An O atom (neighbours Zn at 1.86 Å (which has 4 O), Ga at 1.88 Å (4 O), Ga at 2.00 Å (5 O); 3.58 Å from the defect) at an O vacancy with one H 2.3 Å away (charge -1; as H on metal; the missing O was bonded to 2 In and 1 Ga; the metals nearest to the vacant site are Ga at 1.4 Å, In at 1.8 Å, In at 2.2 Å, Ga at 3.3 Å and Zn at 3.5 Å) in amorphous InGaZnO4 (cooled at 3 K/ps) was studied in HSE06 ΔSCF on r²SCAN geometries (remark: not checked against measurements; a learned potential made the glass; metals trap two of the electrons, and in HSE06 such forms are almost never as stable as charge +1; without the cell's charged background, about 0.2 eV higher per unit of positive charge), where its O 1s chemical shift in binding energy, referenced to the average of all O sites in the defect-free film equals -0.50 eV.
Within HSE06-D3(BJ)//r²SCAN+rVV10, the reaction O-As(NMe2)2* + H2O → O-As(NMe2)(OH)* + HNMe2 (co-reactant's ligand exchange; following O-H* + As(NMe2)3 → O-As(NMe2)2* + HNMe2; the grafted As is bonded to one O of the surface) on α-cristobalite SiO2(101) with 4.9 single silanols per nm² (1.63 nm² cell) is found to have a calculated band gap of the thin slab before the reaction step (surface states included) of 5.19 eV, a position of the slab's highest filled level on the vacuum scale prior to the reaction step of -6.12 eV, a slab ε_LUMO referenced to the vacuum level (before reaction) of -0.93 eV, a calculated thin-slab Eg at the TS including surface states of 4.73 eV, a calculated energy gap of the reacted thin slab including surface states once any gaseous product has left of 5.38 eV and a slab HOMO energy vs. vacuum after reaction (any gas-phase product removed) of -6.41 eV.
Within r²SCAN on r²SCAN+rVV10 geometries, a C atom (in C5HF6O2; bonded to 3 F and C; C-F 1.32 to 1.35 Å, C-C 1.55 Å) of reacted hexafluoroacetylacetone (enol) (split into C5HF6O2 (on In) and H (on O)) on hydroxylated bixbyite In2O3(111), with 3.4 bridging OH per nm² (coverage 0.56 per nm²) (remark: other products may be lower; less sure, as electrons probably drifted into a level that the hole pulls down) is found to have a Bader charge of C with the core hole (hole charge included) of 0.91 e and a ΔN_Bader of the adsorbate (core-hole state minus ground state, overestimates charge transfer) of 0.16.
Within r²SCAN, an O dangling bond (backed by one Ge) with F in place of the O near the interface of GeO2 on Ge(001) (5.0 Å from interface 2 on the amorphous GeO2 side) (remark: one site in one model; shallow levels aren't counted) is found to have a most stable charge state over the full Ge bandgap of 0.00 e.
a 4-atom Re cluster on β-Si3N4(10-10) with 4.5 NH2 and 4.5 NH per nm² (unreacted with the surface) was studied in rev-vdW-DF2 (remark: the same calculation in r2SCAN+rVV10 missed its lab check; may include a change of the surface itself; rests on an intact structure that is metastable against reacting with the surface), where its relative energy of the upright or heaped isomer with respect to the flat-lying isomer equals -0.66 eV.
Within HSE, the point defect Ru_Zr in monoclinic ZrO2 (charge +2, spin 1, about C1 symmetry, nucleus: Zr with 7 O at 2.04 to 2.27 Å, 3.45 Å from the atom with the most spin) (remark: hardly checked against measurements for such a metal; the ground state is unsure; the isotropic part is numerically unsure by about 3 MHz; the isotropic part lacks core polarization) is found to have a ⁹¹Zr isotropic hyperfine coupling constant of -5.04 MHz.
An O atom (bonded to 4 Zn at 1.92 to 2.08 Å) in amorphous gallium-zinc oxide (1:5 Ga:Zn) (quenched, defect-free, sample ID 5) was studied in r²SCAN (remark: such values missed their lab check; a learned potential made the glass), where its nuclear quadrupole coupling constant C_Q of ¹⁷O equals 2.31 MHz and its η (EFG) equals 0.42.
W substituting for Ru at the coincidence interface of RuAl(110) with Ta-terminated WC-type TaN(0001) (substituting on the most compressed Ru site, one solute atom per 1.51 nm², matched at 6:10 surface cells, rotated by 24.7°, TaN strained by 1.6% and -0.5%) was studied in r²SCAN (remark: not checked against measurements; an idealized interface, with no sites tried inside the TaN), where its solute segregation energy, referenced to a substitutional site in bulk RuAl (negative values favour segregation) equals 0.41 eV.